{"compound": "reaction Rh(acac)(cod)* → Rh(CH3C(O)CHC(CH2)O)(cod)* + H* on Rh(211) precovered with 5.6 CH3 per nm²", "system": "1.78 nm² cell, acac: acetylacetonate, cod: 1,5-cyclooctadiene", "method": "harmonic transition-state theory on rev-vdW-DF2", "remark": "this method missed its lab check on clean surfaces' barriers; may be too fast, as any rise to the separated fragments isn't counted", "log10 of the forward rate constant in s⁻¹ (200 °C)": 3.6, "log10 of the forward rate constant in s⁻¹ (300 °C)": 5.1, "log10 of the forward rate constant in s⁻¹ (400 °C)": 6.2, "log10 of the reaction probability per collision from the gas (300 °C, if the layer doesn't block it)": -6.0}
{"compound": "the reaction IrO(CH2CHCHCH2)* → Ir(CH2CHCHCH2)* + O* on Ir(100)", "method": "harmonic transition-state theory on optB88-vdW//rev-vdW-DF2", "remark": "the same calculation in rev-vdW-DF2 missed its lab check on barriers", "log10 of the forward rate constant in s⁻¹ (200 °C)": 5.9, "log10 of the forward rate constant in s⁻¹ (300 °C)": 7.1, "log10 of the forward rate constant in s⁻¹ (400 °C)": 7.9, "log10 of the backward rate constant in s⁻¹ (300 °C, per site at unit coverages)": 5.7}